First-principles data

MnTiF6 (Fm-3m, #225), biaxial ε∥ = -1%, (111) plane
functional: DFT-r2SCAN
remark: doubtful
hole mass (harmonic mean over directions): 1.503 m_e

ordered RbSbTe0.5Se1.5 (P1, #1)
functional: DFT-r2SCAN
mean electron effective mass: 0.48 electron masses

YMn2Co2 (I4/mmm), -0.5% biaxial strain in the (110) plane
functional: DFT-PBEsol
remark: doubtful
calculated band gap: 0.00 eV

C3H12InN (R3m)
functional: r2SCAN+D3(BJ)
remark: doubtful: it relaxed to a cell whose proportions differ from the given one's by over 8%
volume: 10.3 Å³ per atom

CrCo7 (P4/mmm, #123), biaxial ε∥ = +3%, (001) plane
functional: MACE-MPA-0 (machine-learned potential)
volume: 11.2 Å³ per atom

Ag4Cl2IBr (Ama2)
functional: DFT (LDA)
remark: doubtful: it includes the strain energy of another functional's geometry
energy relative to the I-4 order: 8.884 meV/atom

Cu2GaAlO4 (P-3m1), -0.8% biaxial strain in the (0001) plane
functional: optB88-vdW
volume: 10.6 Å³ per atom

ordered CaMg0.5Cd1.5Ag2 (P-4m2, #115)
functional: DFT-PBEsol
lowest optical phonon at the zone centre (negative if imaginary): 42.63 cm⁻¹

ordered Al0.25In0.125Ga0.625As0.875Sb0.125 (Pm, #6), +1% uniaxial deformation along [001], cell otherwise fixed
functional: DFT-PBEsol
energy relative to the unstrained cell: 0.903 meV/atom
uniaxial stress, positive in tension: 1.257 GPa

ordered CdSe0.125Te0.875 (Pmm2, #25)
functional: DFT (LDA)
hole mass (harmonic mean over directions): 0.131 m_e

CH3GeNO (Pnma), at 4 GPa
functional: HSE06+D3
longest distance from Ge to its first shell of neighbours: 1.512 Å
change in volume: -21.71 %

ScTi5N6 (C2/m, #12), 8 GPa
functional: DFT-PBEsol
volume: 9.3 Å³ per atom

CdTeMoO6 (P-421m, #113)
functional: HSE06+BSE
binding energy of the lowest direct exciton: 0.746 eV
energy of the lowest bright exciton: 3.719 eV
refractive index at 589 nm with excitons: 2.374

ordered Si0.375Ge0.625O2 (P1, #1), 1.5 GPa
functional: DFT-HSE06
calculated smallest direct gap: 6.174 eV
hole mass (harmonic mean over directions): 3.456 m_e

CsCl-type NiTi, 16 GPa
functional: vdW-DF-cx
reflectance at 589 nm: 30.05 %
refractive index at 589 nm: 2.503
extinction coefficient at 589 nm: 1.429
refractive index at 193 nm: 0.717
extinction coefficient at 193 nm: 2.343

AlCo3Ag (R3m)
functional: DFT-PBEsol
density of states within about 0.2 eV of the Fermi level: 1.040 states/eV per atom
spin polarisation near the Fermi level: -50.41 %
largest spin moment on one atom: 1.679 μB

NiPtSi2 (Pmc21, #26), lattice parameters set to IrPtSi2 values
functional: DFT-r2SCAN
density of states within about 0.2 eV of the Fermi level: 0.271 states/eV per atom
shear modulus (Hill average): 70.17 GPa
Young's modulus (Hill average): 175.5 GPa
Poisson's ratio (Hill average): 0.251
longitudinal speed of sound in a polycrystal: 4.898 km/s
transverse speed of sound in a polycrystal: 2.825 km/s

Cr2NbWN4 (P3m1), +1.6% biaxial strain in the (0001) plane
functional: DFT-PBEsol
volume: 11.2 Å³ per atom

ScSbSe3, 2D sheet
functional: LAK
mean electron effective mass: 0.44 electron masses

Sc5CuSe6S2 (R3m), -0.5% biaxial strain in the (0001) plane
functional: DFT-r2SCAN
energy relative to the unstrained cell: 0.435 meV/atom
mean in-plane stress, positive in tension: -0.532 GPa

GeZrO3 (R3m, #160)
functional: DFT-r2SCAN
remark: doubtful: two programs disagree under PBEsol
volume: 14.4 Å³ per atom

NbMo15 (Pm-3m, #221)
functional: HISS+SOC
density of states within about 0.4 eV of the Fermi level: 0.402 states/eV per atom

ScGe2BiS5 (R3m, #160)
functional: optPBE-vdW
formation energy: -0.83 eV per atom

VPtS4 (Cm, #8), collinear up-up-down state
functional: DFT (LDA)
calculated band gap: 0.00 eV